Computed values

- planar-constrained hexagonal h-GaN with 25% of the cations replaced by Be and 25% by Zr, zero pressure, one Ga24Be12Zr12N48 SQS: GGA-PBEsol (remark: not checked against measurements) E − E_wz 204.0 meV per formula unit
- amorphous In-Zn oxide (In:Zn = 2:1), O atom (neighbours In at 2.12 Å (which has 5 O), In at 2.13 Å (3 O), Zn at 2.19 Å (5 O), In at 2.23 Å (6 O); 2.92 Å from the defect) at an O vacancy with one H 2.7 Å away (charge 0; as H on metal; the missing O was bonded to 3 In; the metals nearest to the vacant site are In at 1.7 Å, Zn at 2.4 Å, In at 2.5 Å, Zn at 2.5 Å and Zn at 3.2 Å): HSE06 on r²SCAN geometries (remark: not checked against measurements; a learned potential made the glass; the structure isn't a minimum in HSE06; it may ionize in a larger cell; this form is never the stable one in HSE06) one-third of the trace of the ¹⁷O hyperfine tensor -23.0 MHz, principal ¹⁷O HFCC (smallest in magnitude) -15.9 MHz, oxygen-17 principal hyperfine parameter A of intermediate magnitude -16.0 MHz, principal value of A(¹⁷O) with the largest magnitude -37.1 MHz
- adsorbate cyclo[CCCCHCH] on a Ti5Si3(0001) slab with Si and Ti both in the terminating layer: rev-vdW-DF2 (remark: this method missed its lab check; the program warned about an electronic state) formation energy ΔE_f with respect to gaseous CH4 and H2 4.23 eV
- InP(110) at zero adsorbate coverage, etch step CH2F2(g) → CH2F (on 1 P) + F (on 1 In) (CH2F2 breaking its C-F bond), 1.47 nm² supercell: r²SCAN+rVV10 (remark: not checked against measurements) reaction barrier with respect to the adsorbed reactant 0.86 eV, transition-state energy relative to the separated reactants 0.45 eV, E_a,rev 1.55 eV, largest cumulative energy rise between any state and a later one on the reaction pathway 0.86 eV
- HfO2/SiO2/Si0.75Ge0.25(001) (channel strained to Si), added O atom (bonded to 1 H at 0.96 Å and 1 Si at 1.63 Å with an angle of 117°; 0.9 Å into the amorphous SiO2 from the Si0.75Ge0.25/SiO2 interface at the channel's lower face) at a Si dangling bond (backed by two Ge and one O) with added OH (charge 0; 0.4 Å into the amorphous SiO2 from the Si0.75Ge0.25/SiO2 interface at the channel's lower face) in a stack: HSE06 ΔSCF (remark: atoms' shifts narrowly missed their lab check; one small model of the interface; the alloy is an ordered stand-in) O 1s binding energy shift with respect to the average peak position within the amorphous SiO2 on top of the channel without the defect -0.42 eV
- amorphous In-Ga-O with In:Ga = 1:2, O atom (bonded to 1 In and 2 Ga; 2.58 Å from the defect) at interstitial H (charge -1; as H on metal; nearest metals In at 1.9 Å, In at 2.0 Å, Ga at 3.2 Å, Ga at 3.2 Å and In at 3.5 Å): LAK on r²SCAN geometries (remark: such values missed their lab check; a learned potential made the glass; usually not the lowest form at this charge; includes a lasting rearrangement of the glass) C_Q (e²qQ/h) of ¹⁷O 4.54 MHz
- Mo1 N1 [Pnma], vacancy-mediated Y diffusion, replacing molybdenum, paired with a molybdenum vacancy, with b < c < a: PBEsol on r²SCAN geometries (remark: the same calculation in r2SCAN missed its lab check; the perfect host can distort, which makes this less sure; a structure wasn't relaxed in its final electronic state) Q at fixed vacancy concentration 2.75 eV
- clean (010) face of orthorhombic NiSi (Pnma, shortest axis b), surface Si atom (bonded to 4 Ni and Si, and to O of the adsorbate; level with the adsorbate-free surface's top heavy atom) beside intact adsorbed Cr(CO)6, surface coverage 0.89 nm⁻²: PBEsol ΔSCF on r²SCAN+rVV10 geometries (remark: its lab check passed, but had no case like this; the thin slab distorts; the surface is metastable, as it has a lower form; at best metastable, as a reacted form is lower) Si 2p3/2 BE (vs. E_F, one-point calibration to experiment) 99.92 eV, XPS chemical shift of Si 2p3/2 from the substrate component 0.16 eV
- amorphous In-Ga-O with In:Ga = 1:5, Ga atom (bonded to 4 O; 3.11 Å from the defect) at interstitial H (charge +1; as a hydroxyl; nearest metals Ga at 2.5 Å, Ga at 2.6 Å, In at 2.8 Å, Ga at 2.8 Å and Ga at 2.8 Å): HSE06 on r²SCAN geometries (remark: such values missed their lab check; a learned potential made the glass; includes a lasting rearrangement of the glass) ⁷¹Ga C_Q -29.5 MHz
- interstitial H in amorphous In-Si-Zn oxide (In:Si:Zn = 3:1:2), mean over samples: HSE06 (relaxed in HSE06) + transition-state theory with r²SCAN prefactors (remark: a learned potential made the glass; the activation energy is too high, to judge by measurements on In-Ga-Zn oxides) log10 D (cm²/s) at 100 °C, q = +1 -17.5, log10 D (cm²/s) at 200 °C, q = +1 -14.1, log10 D (cm²/s) at 300 °C, q = +1 -11.9, log10 D (cm²/s) at 400 °C, q = +1 -10.4
- the first intermediate in the aqueous cleavage of the Si-N bond of SiF3-NHSiH3 (a cluster model of silicon nitride) by water (helped by H3PO4), 3 further explicit waters, etchant at 1 mol/L, associative path; at this point: adduct: B3LYP-D4/C-PCM ∠(new ligand–central atom–leaving group) 88 degrees
- Si2 Zr1 [Cmcm], P at a vacancy trap on the Si sublattice, lowest-energy Si site, P coordinated by 2 Si and 6 Zr: r²SCAN minimum P-Si distance 2.39 Å, minimum P-Zr distance 2.71 Å, P–vacancy distance (vacancy on the nearest ideal Si site) 0.07 Å